At the DFT (r2SCAN) level, a near-interface O vacancy in a-SiO2/β-Ga2O3(-201) (1.7 Å into the β-Ga2O3 from interface 1, total charge 0, reaction: the O vacancy + H2 → 2 H on its cations) (remark: one path at one site in one model; the start was held apart, and is no minimum; not checked against measurements) shows an Ea (forward) of 0.81 eV and a reaction energy, ΔE of -1.14 eV.

At the hybrid DFT (HSE06) level, a Si dangling bond (backed by three Si, a centre of the Pb family) near the interface of SiO2 on Si0.75Ge0.25(110) strained to Si (0.7 Å into the Si0.75Ge0.25 from interface 2, total charge -1, reaction: Si-H → H in one of that atom's back bonds) (remark: one path at one site in one model; a carrier stays in the bands, so the reacting atoms have another charge; this method missed its lab check) shows an Ea (forward) of 1.99 eV.

At the HISS level, a near-interfacial O vacancy in the am-Al2O3/SnO(001) heterostructure (7.6 Å into the SnO from interface 1, total charge +1, reaction: H in the O vacancy → the vacancy + H on a nearby anion) (remark: one path at one site in one model; not checked against measurements) shows an Ea (forward) of 1.81 eV, a barrier height for the reverse reaction of 0.77 eV and a reaction energy, ΔE of 1.04 eV.

According to HISS, an O vacancy near the interface of HfO2/SiO2 on Si(110) (0.5 Å into the amorphous SiO2 from interface 1, the upper (110) face of Si against SiO2, total charge 0, reaction: Si-Si + H2O → Si-OH + H-Si) (remark: one path at one site in one model; more than one step, with one saddle converged; not checked against measurements) has an Ea (forward) of 3.40 eV and a barrier height for the reverse reaction of 4.13 eV.